First-principles data

compound	symmetry	method	result
SiC (silicon carbide)	P-6m2, No. 187	LDA	electronic DOS in a window of about ±0.2 eV centered on the Fermi energy 0.288 states/eV per atom; average Fermi velocity 10.74 10⁵ m/s; energy difference ΔE with respect to the P63/mmc phase 613.8 meV per atom
Al4SbAs3	P-43m	PBE	lowest Γ-point phonon frequency excluding acoustic modes (imaginary reported as negative) 82.73 cm⁻¹